compound; symmetry; system; functional; remark; result
GaAgTe2; #46; -; DFT (PBEsol); -; energy relative to the ordered P-4m2 structure 31.81 meV/atom
AlZnCo2Rh2Ti2; #99; -; HSE03; doubtful: it includes the strain energy of another functional's geometry; energy relative to the ordered P-4m2 structure -152.9 meV/atom
Ti2CrCoPt2Al2; Pmmm; -; r2SCAN meta-GGA; doubtful: it includes the strain energy of another functional's geometry; energy relative to the ordered P-4m2 structure 66.85 meV/atom
InCuSe2; #46; Ima2 ordering; N12; doubtful: it includes the strain energy of another functional's geometry; energy relative to the ordered P-4m2 structure 27.19 meV/atom
Al2Cu2PtIrHf2; #47; -; MS0; doubtful: it includes the strain energy of another functional's geometry; energy relative to the ordered P-4m2 structure 111.6 meV/atom
Cd4S2SeTe; #5; -; DFT (PBEsol); -; "energy relative to the ordered P-4m2 structure -5.533 meV/atom; harmonic mean of the directional hole effective masses 0.206 m₀"
Zn2NiIr2OsTa2; #5; -; BEEF-vdW; doubtful: it includes the strain energy of another functional's geometry; energy relative to the ordered P-4m2 structure 8.713 meV/atom
CdBaCs2As2; #107; -; DFT (PBEsol); -; energy relative to the ordered P-4m2 structure 16.59 meV/atom